When KCuHfS3 (space group #63) is calculated with r2SCAN+rVV10, the bulk modulus is 49 GPa.
We ran r²SCAN on Ti2AuB (space group #63) and found that its bulk modulus is 180 GPa.
We ran r²SCAN on KPdSn3 (space group #107) and found that its bulk modulus is 52 GPa.
We ran r²SCAN on YNiSi (space group #194) and found that its bulk modulus is 113 GPa.
We ran r2SCAN+U on Na4Mn11O24 (space group #1) and found that its bulk modulus is 73 GPa.
When Sn9Sb6OSe2 (space group #8) is calculated with r²SCAN, the bulk modulus is 32 GPa.
We ran r²SCAN on HoPt3 (space group #221) and found that its bulk modulus is 194 GPa.
When CaY2C6 (space group #139) is calculated with r²SCAN, the bulk modulus is 98 GPa.
When Ni2Ge2Se3S (space group #42) is calculated with r²SCAN, the bulk modulus is 58 GPa.
We ran GGA-PBEsol on Ta2W9As (space group P4/nmm) and found that its bulk modulus is 266 GPa.
We ran r²SCAN on CoPt2Cu (space group #123) and found that its bulk modulus is 213 GPa.
We ran r²SCAN on ZrFeAl (space group Imma) and found that its bulk modulus is 119 GPa.
We ran r2SCAN+rVV10 on Cs5Cu3Sn2S8 (space group #1) and found that its bulk modulus is 14 GPa.
We ran DFT-LDA on W5Si3 (space group P4/nmm) and found that its bulk modulus is 283 GPa.
When Zr2ON2 (space group #15) is calculated with GGA-PBEsol, the bulk modulus is 208 GPa.
When Mo2Os3Si (space group #194) is calculated with DFT-LDA, the bulk modulus is 321 GPa.